When the band of the Si-O stretch of OH bonded to Si (the 3rd highest in wavenumber of 3 such; one mode per cell) at the reacting site after the step O-H* + Si(nPr)(OMe)3 → O-Si(OMe)3* + C3H8 on α-cristobalite SiO2(101) slab bearing 4.9 single silanols (≡Si-OH) per square nanometer of surface (cell area 1.6 nm²) is calculated with rev-vdW-DF2 (remark: such values missed their lab check in r2SCAN+rVV10; the product may have lower forms), the harmonic wavenumber is 879 cm-1.
We ran PBEsol on the band of the Ge-Si stretch of SiH3 bonded to Ge (one mode per cell) at the reacting site after the step SiH4(g) → SiH3* + H* (at neighbouring atoms of two dimers in one row (bare Ge and bare Ge)) on Si(001)-2×1 surface without adsorbates (cell area 2.4 nm²) (remark: the product may have lower forms) and found that its harmonic wavenumber is 343 cm-1.
When the band of the symmetric Mo-O stretch of O bonded to Mo and Ru (one mode per cell) at the reacting site before the step MoO2Cl* → MoO2* + Cl* (earlier: MoO2Cl2 dissociates at its bond to Cl) on clean Ru(0001) (cell area 1.0 nm²) is calculated with PBEsol (remark: such values missed their lab check in r2SCAN+rVV10), the harmonic wavenumber is 774 cm-1.
We ran rev-vdW-DF2 on the band of the N-H stretch of hydrogen-bonded NH2 bonded to Hf and Si (the lower in wavenumber of 2 such; one mode per cell) at the reacting site before the step N-HfCl2(NH2)* + NH3 → N-HfCl(NH2)2* + HCl (earlier: HfCl4 binds at N-H and loses Cl as HCl, then NH3 replaces the grafted group's Cl with NH2, releasing HCl) on β-Si3N4(0001) (NH2: 6.0 nm⁻², NH: 6.0 nm⁻²) (cell area 1.5 nm²) (remark: such values missed their lab check in r2SCAN+rVV10) and found that its harmonic wavenumber is 3077 cm-1.
When the band of the bend of OH bonded to two Ir (mixed with the skeletal bend at CH bonded to two C and Ru; the lower in wavenumber of 2 such; one mode per cell) at the reacting site after the step Ru(EtCp)2 → C14H17Ru* + H* (Ru(EtCp)2 dissociates at a C-H bond of an ethyl's CH3) on Ir(111) with a (2×2) O adlayer at quarter-monolayer coverage in fcc hollows (cell area 1.0 nm²) is calculated with rev-vdW-DF2 (remark: such values missed their lab check in r2SCAN+rVV10; the product may have lower forms), the harmonic wavenumber is 607 cm-1.
When the band of the bend of GeH bonded to B and two Ge (mixed with the rock of BH2 bonded to two Ge; the higher in wavenumber of 2 such; one mode per cell) at the reacting site after the step BH3(g) → BH2* + H* (at the two atoms of one dimer (bare Ge and bare Ge)) on Ge(001)-2×1 surface without adsorbates (cell area 2.6 nm²) is calculated with r2SCAN+rVV10 (remark: other bonds also changed, which the equation doesn't show; the product may have lower forms), the harmonic wavenumber is 552 cm-1 and the harmonic wavenumber with D in place of H is 396 cm-1.
We ran r2SCAN+rVV10 on the band of the antisymmetric deformation of CH3 bonded to C (2 modes per cell) at the reacting site after the step O-H* + ZnEt2 → O-ZnEt* + C2H6 on amorphous InGaZnO4 surface model (OH coverage = 6.9 nm⁻²) (cell area 1.2 nm²) (remark: such values missed their lab check in r2SCAN+rVV10; one small patch, and a learned potential made the glass; noisy force constants; the product may have lower forms) and found that its harmonic wavenumber (intensity-weighted mean) is 1486 cm-1 and its harmonic wavenumber with D in place of H is 1071 cm-1.
We ran r2SCAN+rVV10 on the band of the antisymmetric N-H stretch of hydrogen-bonded NH2 bonded to Ga (one mode per cell) at the reacting site after the step N-H* + SiMe3(NMe2) → N-SiMe3* + HNMe2 on GaN(10-10), with one NH2 on each top Ga and one H on each top N (1.0 nm² cell) (remark: the product may have lower forms) and found that its harmonic wavenumber is 3550 cm-1 and its harmonic wavenumber with D in place of H is 2605 cm-1.
We ran PBEsol on the band of the O-H stretch of weakly hydrogen-bonded OH bonded to two Al (2 modes per cell) at the reacting site before the step O-H* + O-HfCl3* → (O)2HfCl2* + HCl (earlier: HfCl4 binds at O-H and loses Cl as HCl) on hydroxyl-covered (0001) face of alpha-Al2O3 with 15.3 bridged OH groups/nm² (cell area 1.4 nm²) (remark: such values missed their lab check in r2SCAN+rVV10) and found that its harmonic wavenumber (intensity-weighted mean) is 3554 cm-1.
We ran r2SCAN on a Li_i center in beta-gallium sesquioxide (charge +1, Cs symmetry, local vibrational mode: the only one, mainly a stretch of O-Li) (remark: its lab check passed, but had no case like this) and found that its harmonic wavenumber is 870 cm-1, its harmonic wavenumber (⁶Li in place of ⁷Li at the defect's Li) is 926 cm-1 and its harmonic wavenumber (¹⁸O in place of ¹⁶O at an O 1.74 Å from the defect's Li) is 863 cm-1.
We ran r2SCAN on the (H_i + v_As) complex in zinc-blende aluminium arsenide (charge +2, C3v symmetry, local vibrational mode: the 3rd highest of 3, mostly of atoms other than the defect's H, in a phonon gap) (remark: its lab check passed, but had no case like this) and found that its harmonic wavenumber is 275 cm-1, its harmonic wavenumber (64-site cell, one k-point) is 275 cm-1 and its harmonic wavenumber (D in place of the defect's H) is 272 cm-1.
We ran HSE06 at r2SCAN's lattice on the (H_i + W_Hf) complex in hafnium zirconate [Pc] (polar orthorhombic phase, Hf and Zr in alternate (001) planes, charge +1, C1 symmetry, local vibrational mode: the 3rd highest of 3, a bend or wag of H across its bond to O) (remark: may lie within the host's longitudinal optical band) and found that its harmonic wavenumber is 834 cm-1.
When the band of the antisymmetric Hf-O stretch of O bonded to four Hf (one mode per cell) at the reacting site before the step (O)2HfCl2* + H2O → (O)2HfCl(OH)* + HCl (earlier: HfCl4 binds at O-H and loses Cl as HCl, then the grafted group loses Cl as HCl to another O-H) on hydroxylated monoclinic HfO2(-111), with 2.3 terminal OH and 2.3 bridging OH per nm² (1.3 nm² cell) is calculated with r2SCAN+rVV10 (remark: such values missed their lab check in r2SCAN+rVV10; less sure, as it couples to atoms that were held), the harmonic wavenumber is 564 cm-1 and the harmonic wavenumber with D in place of H is 564 cm-1.
When the band of the symmetric N-H stretch of hydrogen-bonded NH2 bonded to Al (2 modes per cell) at the reacting site after the step N-H* + N-Hf(NH2)3* → (N)2Hf(NH2)2* + NH3 (earlier: HfCl4 binds at N-H and loses Cl as HCl, then NH3 replaces the grafted group's Cl with NH2, releasing HCl (three times)) on AlN(10-10) passivated with one NH2 group on every outermost Al and one H atom on every outermost N (cell area 0.9 nm²) is calculated with r2SCAN+rVV10 (remark: the product may have lower forms), the harmonic wavenumber (intensity-weighted mean) is 3442 cm-1 and the harmonic wavenumber with D in place of H is 2493 cm-1.
When the (O_C + B_Si) complex in 4H-carborundum (4H polytype, charge +1, Cs symmetry, local vibrational mode: the 2nd highest of 2, mostly of atoms other than the defect's B and O, in a phonon gap) is calculated with PBEsol at r2SCAN's lattice (remark: its lab check passed, but had no case like this), the harmonic wavenumber is 692 cm-1.